{"formula": "Sr2FeAuO6", "sg": "R-3", "xc": "DFT (r2SCAN)", "remark": "not the ground state; doubtful", "lowest optical phonon at the zone centre (negative if imaginary) [cm⁻¹]": 57.93}
{"formula": "MoS4Ti", "sg": "R3m, no. 160", "xc": "rVV10", "lowest optical phonon at the zone centre (negative if imaginary) [cm⁻¹]": 30.99}
{"formula": "CaMn2P2", "sg": "P-3m1, no. 164", "xc": "PET-OMat-S (machine-learned potential)", "lowest optical phonon at the zone centre (negative if imaginary) [cm⁻¹]": 153.9}
{"formula": "GaInPSb", "sg": "R3m, no. 160", "xc": "DFT (r2SCAN)", "lowest optical phonon at the zone centre (negative if imaginary) [cm⁻¹]": 34.80}
{"formula": "Ga2GeTe", "sg": "I-42d, no. 122", "case": "+3% biaxial strain in the (001) plane", "xc": "DFT (r2SCAN)", "lowest optical phonon at the zone centre (negative if imaginary) [cm⁻¹]": 62.82}
{"formula": "CdCN2", "sg": "R-3m", "case": "+2.4% shear strain between [11-20] and [1-100]", "xc": "hybrid DFT (HSE06)", "lowest optical phonon at the zone centre (negative if imaginary) [cm⁻¹]": 170.2}
{"formula": "AgAs2Ga3S2", "sg": "P-4m2, no. 115", "case": "on the lattice of AgGa3As2Se2", "xc": "DFT (r2SCAN)", "lowest optical phonon at the zone centre (negative if imaginary) [cm⁻¹]": 37.94}
{"formula": "Cl6InLi2Na", "sg": "R3, no. 146", "case": "-1.6% biaxial strain in the (10-10) plane", "xc": "DFT-PBEsol", "lowest optical phonon at the zone centre (negative if imaginary) [cm⁻¹]": 88.79}
{"formula": "half-Heusler GePdTi", "xc": "hybrid DFT (HSE06)", "lowest optical phonon at the zone centre (negative if imaginary) [cm⁻¹]": 210.4}
{"formula": "Ta2AlCo5", "sg": "C222", "case": "+2.4% uniaxial strain along [100]", "xc": "MACE-MPA-0 (machine-learned potential)", "lowest optical phonon at the zone centre (negative if imaginary) [cm⁻¹]": 70.01}
{"formula": "AsFLaPd", "sg": "P4/nmm, no. 129", "xc": "PET-MAD-S 1.6 (machine-learned potential)", "remark": "doubtful: it relaxed to a cell whose proportions differ from the given one's by over 8%", "lowest optical phonon at the zone centre (negative if imaginary) [cm⁻¹]": 76.07}
{"formula": "L12 InPt3", "sg": "Pm-3m, no. 221", "xc": "vdW-DF3-opt1", "lowest optical phonon at the zone centre (negative if imaginary) [cm⁻¹]": 98.83}
{"formula": "Ni5Ta", "sg": "F-43m, no. 216", "case": "+1.2% uniaxial strain along [111]", "xc": "DFT-PBEsol", "lowest optical phonon at the zone centre (negative if imaginary) [cm⁻¹]": 95.70}
{"formula": "B-vanadium pentoxide", "xc": "DFT-PBEsol", "lowest optical phonon at the zone centre (negative if imaginary) [cm⁻¹]": 112.3, "mean electronic relative permittivity": 9.142, "long-wavelength refractive index (mean over directions)": 3.023, "expt.": "V2O5 (Pmmn): electronic permittivity 4, refractive index 2.42"}
{"formula": "In3Na3S5Se", "sg": "P31m, no. 157", "case": "at 2 GPa", "xc": "DFT (r2SCAN)", "lowest optical phonon at the zone centre (negative if imaginary) [cm⁻¹]": 87.19}
{"formula": "Ta4Cr", "sg": "R-3m", "xc": "DFT (r2SCAN)", "lowest optical phonon at the zone centre (negative if imaginary) [cm⁻¹]": 124.4}